DFT results

| Formula | Symmetry | Case | Method | Remark | Result |
|---|---|---|---|---|---|
| Al2Ti | Cmmm | chemical (antisite) disorder, long-range order parameter S = -0.01 (S = 1 fully ordered, S = 0 fully random), ferromagnetic starting moments | GGA-PBEsol | relaxed without spin | typical Ti–Ti nearest-neighbor distance 2.79 Å; typical separation of Ti from its nearest Al neighbour 2.75 Å; typical Al–Al nearest-neighbor distance 2.77 Å |
| Al3Sc | Pm-3m | randomly placed Ti atoms on Sc sites, 12.0 per 100 lattice sites, or 48% of the Sc sites | GGA-PBEsol | - | typical Ti–Ti nearest-neighbor distance 4.00 Å; typical separation of Ti from its nearest Sc neighbour 3.99 Å; typical separation of Ti from its nearest Al neighbour 2.79 Å; typical Sc–Sc nearest-neighbor distance 3.98 Å; typical separation of Sc from its nearest Al neighbour 2.83 Å; typical Al–Al nearest-neighbor distance 2.80 Å |